Calculated properties

alpha-aluminum(III) oxide in R-3c, no. 167, substitutional vanadium impurity at the aluminum site, charge 0, spin 1, about C3 symmetry, nucleus: O with 3 Al at 1.84 to 1.97 Å and 1 V at 1.95 Å, 1.95 Å from the atom with the most spin, mean of 3 alike
functional: HSE06 hybrid DFT
oxygen-17 hyperfine interaction tensor eigenvalue closest to zero: 0.77 MHz
oxygen-17 hyperfine interaction tensor eigenvalue with the middle absolute value: 3.52 MHz
largest-magnitude principal value of the ¹⁷O hyperfine tensor: 5.72 MHz
core correction A1c to the ¹⁷O Fermi-contact hyperfine coupling: 0.67 MHz